DFT results

compound; space group; theory; average electron effective mass [m_0]
LiYS₂; R3m; rSCAN; 0.73